Calculated properties

* α-cristobalite SiO2(101) with 4.9 single silanols per nm², band of the torsion of OH bonded to Si (one mode per cell) at the reacting site before the step O-HfCl3* + H2S → O-HfCl2(SH)* + HCl (earlier: HfCl4 binds at O-H and loses Cl as HCl), 1.6 nm² cell: rev-vdW-DF2 (remark: not checked against measurements) infrared intensity (per cell, field normal to the surface) 3.0 km/mol
* bare Si(001)-2×1, band of the Si-C stretch of CH3 bonded to Si (mixed with the wag of SiH2 bonded to C and Si; one mode per cell) at the reacting site after the step SiH3CH3(g) → SiH2CH3* + H* (at the two atoms of one dimer (bare Si and bare Si)), cell area 2.4 nm²: DFT (PBEsol) (remark: not checked against measurements; the product may have lower forms; rough, from few k-points) infrared intensity (per cell, summed over both in-plane directions) 6.7 km/mol